Simulation summary

We ran DFT-PBE on Pb2ZrSnO6 (Pmm2, #25) and found that its calculated band gap Eg is 1.81 eV.